NbSi2 in P6222, C trapped at a vacancy of Si, C next to 3 Si by DFT (r2SCAN) => lowest of the three local vibrational mode energies of C (host atoms fixed) 43 meV, ħω_2 of C in the frozen host (ω_1 ≤ ω_2 ≤ ω_3) 63 meV, ħω_max of the three C modes (fixed host) 79 meV
TiSi2 in Cmcm, C trapped at a vacancy of Ti, C next to 3 Si and 2 Ti by DFT (r2SCAN) => lowest of the three local vibrational mode energies of C (host atoms fixed) 73 meV, ħω_2 of C in the frozen host (ω_1 ≤ ω_2 ≤ ω_3) 89 meV, ħω_max of the three C modes (fixed host) 94 meV